Computed values

We ran DD-r²SCAN on the In-Ni pair (In$_\text{Si}$–Ni$_\text{i}$) in Si (total magnetic moment 0 μB for q = +1 and 1 μB for q = 0) (remark: such values missed their lab check) and found that its emission FWHM at 0 K for electron capture in charge state +1 is 0.10 eV. We ran DD-r²SCAN on a Co substitutional on Si in 3C-SiC [F$\bar{4}$3m] (total magnetic moment 4 μB for q = -1 and 3 μB for q = -2) (remark: the spin is unsure; such values missed their lab check) and found that its luminescence band width at 0 K for capture of a hole by the defect with charge -2 is 0.36 eV. We ran r2SCAN on an oxygen divacancy (V$_\text{O}$–V$_\text{O}$) in monoclinic HfO$_2$ (first O site 4-coordinate by Hf, mean 2.20 Å, second O site 4-coordinate by Hf, mean 2.20 Å, spin-only moments 0 μB (charge -2) and 1 μB (charge -3)) (remark: the spin is unsure; one charge would lose its carrier to a band; the host also self-traps holes; such values missed their lab check) and found that its luminescence band width at 0 K for capture of a hole by the defect with charge -3 is 0.41 eV. We ran r2SCAN on the Cd-Mg pair (Cd$_\text{Ga}$–Mg$_\text{Ga}$) in GaN (total magnetic moment 2 μB for q = 0 and 1 μB for q = -1) (remark: such values missed their lab check) and found that its emission FWHM at 0 K for electron capture in charge state 0 is 0.28 eV. We ran HISS on the S-vacancy pair (S$_\text{O}$–V$_\text{O}$) in beta-Ga$_2$O$_3$ (3-fold Ga-coordinated O site (mean distance 1.91 Å) and 4-fold Ga-coordinated O site (mean distance 2.01 Å), total magnetic moment 0 μB for q = +2 and 1 μB for q = +1, metastable configuration for q = +1) (remark: one charge is never the lowest (negative U); the host also self-traps holes; such values missed their lab check) and found that its luminescence band width at 0 K for capture of a hole by the defect with charge +1 is 0.57 eV.